DFT results

amorphous Ga-Zn mixed oxide with a molar Ga-to-Zn ratio of 1:1, Ga atom (neighbours O at 1.81, 1.81, 1.84 and 1.92 Å; nearest metal Zn at 2.90 Å; 3.27 Å from the defect) at an O vacancy (charge +1; the missing O was bonded to 1 Ga and 2 Zn; nearest metals Ga at 1.6 Å, Zn at 1.6 Å, Zn at 2.5 Å, Ga at 3.3 Å and Ga at 3.3 Å) / r²SCAN (remark: not checked against measurements; a learned potential made the glass; this method's Ga and In couplings were 30 to 70% too small in two measured radicals; the isotropic part lacks core polarization; this form is never the stable one in HSE06) / isotropic ⁶⁹Ga hyperfine coupling 33.4 MHz / principal ⁶⁹Ga hyperfine value (smallest in size) 30.4 MHz / principal ⁶⁹Ga hyperfine value (middle in size) 31.1 MHz / principal ⁶⁹Ga hyperfine value (largest in size) 38.8 MHz
Au [Fm-3m, #225], 1/6[11-2](111) slip, under 2% tensile biaxial strain in the plane / r²SCAN / slip vector length 1.718 Å
hydroxylated α-Al2O3(0001) surface with 15.3 bridging OH groups per nm², Al atom (in C2H5Al; bonded to C, and to 3 O of the surface) of the adsorbed product of the step O-H* + O-AlEt2* → (O)2AlEt* + C2H6 (earlier: AlEt3 monomer binds at O-H and loses Et as C2H6), coverage 0.73 per nm² / PBEsol ΔSCF on r2SCAN+rVV10 geometries (remark: not checked against measurements; the product may have lower forms) / core-level Al 2p3/2 binding-energy shift (relative to Al bonded to 3 C in gaseous AlEt3) -1.70 eV
CH2C(C)CCCH* dissociation into CH2C(C)C* and CHC* on Ru(10-15) / harmonic transition-state theory on optB88-vdW//rev-vdW-DF2 (remark: the same calculation in rev-vdW-DF2 missed its lab check on barriers) / log10 of the forward rate constant in s⁻¹ (200 °C) 1.7 / log10 of the forward rate constant in s⁻¹ (300 °C) 3.7 / log10 of the forward rate constant in s⁻¹ (400 °C) 5.0 / log10 of the backward rate constant in s⁻¹ (300 °C, per site at unit coverages) -2.1
O2_ads → 2 O_ads on Ir(111) (CH2CHCH2 precoverage = 2.9 nm⁻²), 1.03 nm² cell / RPBE//rev-vdW-DF2 (remark: any barrier to entering the layer is left out) / energy of the transition state relative to the gas-phase reactant -0.73 eV
non-crystalline In–Ga–Zn oxide with [In]:[Ga]:[Zn] = 10:1:1, O atom (bonded to 3 In and 1 Zn; 1.88 Å from the defect) at an O vacancy (charge +2; the missing O was bonded to 2 In, 1 Ga and 1 Zn; nearest metals Zn at 1.9 Å, In at 2.3 Å, In at 2.5 Å, Ga at 2.5 Å and Ga at 3.6 Å) / LAK on r2SCAN geometries (remark: such values missed their lab check; a learned potential made the glass) / quadrupole coupling C_Q of ¹⁷O -3.00 MHz
clean W(110), reaction Mo(CO)6 → Mo(CO)5* + CO* at a full inhibitor layer of aniline (bound by aniline → C6H6N* + ½ H2; 2.0 per nm²), less one molecule per cell,, 1.48 nm² cell, gas at 10 Pa / transition-state theory on optB88-vdW//r2SCAN+rVV10 (remark: not checked against measurements; from a constrained structure, not a true saddle; other bonds change too; with estimated vibrations) / log10 of the net rate per site in s⁻¹, ignoring competing reactions (150 °C) 4.2 / log10 of the net rate per site in s⁻¹, ignoring competing reactions (250 °C) 4.2 / log10 of the net rate per site in s⁻¹, ignoring competing reactions (350 °C) 4.1
beta-Si3N4, boron-vacancy pair (B(Si)–V(N)), charge +1, spin 1/2, on the N site with 3 Si at a mean 1.73 Å, about Cs symmetry, nucleus: Si with 3 N at 1.69 to 1.70 Å, with the most spin, mean of 2 alike / r2SCAN on HSE06 geometries (remark: this charge is never the stable one; the isotropic part lacks core polarization) / isotropic ²⁹Si hyperfine coupling a -244 MHz / axial ²⁹Si hyperfine coupling b (A∥ = a + 2b) -24.9 MHz
Si–H oxidation in Si(SiH3)(SnH3)(OH)–H (SiGeSn cluster model) by H2O2(aq), 3 further explicit waters, etchant at 1 mol/L, one-step oxidation / r2SCAN-D4/SMD//B3LYP-D4 (remark: this method missed its lab check; the change with temperature is unreliable; B3LYP-D4 and ωB97M-V disagree, so the saddle may be misplaced; a lower path may exist) / log10 of the Eyring rate per bond in s⁻¹ (80 °C, 1 mol/L of etchant) -0.8
monoclinic HfO2, silicon-nitrogen pair (Si(Hf)–N(i)), charge 0, spin 1/2, about C1 symmetry, nucleus: O with 1 N at 1.33 Å and 2 Hf at 2.14 to 2.15 Å, 1.33 Å from the atom with the most spin / PBEsol on HSE06 geometries (remark: this charge is never the stable one) / isotropic ¹⁷O hyperfine coupling a -5.93 MHz / axial ¹⁷O hyperfine coupling b (A∥ = a + 2b) -33.5 MHz / net spin on the atom (in its Voronoi cell) 0.195 electrons
bare C54-TiSi2(001), C atom (bonded to H, 2 C and Hf; one of 2 alike) of intact adsorbed HfCp(NMe2)3, coverage 0.64 per nm² / r2SCAN on r2SCAN+rVV10 geometries (remark: the thin slab distorts; the surface is metastable, as it has a lower form; partly dissociated, with a bond stretched by over 18%) / Bader charge of C (ground state) -0.28 e / Bader charge of C (with the core hole, counting its charge) -1.33 e / adsorbate's gain of Bader electrons with the core hole (which overstates the charge transfer) 0.65
fourth transition state in the aqueous cleavage of the Si-Sn bond of SiH2(OH)-SnH3 (a cluster model of SiGeSn) by HF2⁻, 3 further explicit waters, etchant at 1 mol/L, direct path with no adduct; at this point: 2 H transfers / B3LYP-D4/C-PCM / Si-Sn distance (bond to the leaving group) 5.852 Å / magnitude of the imaginary frequency 1301 cm-1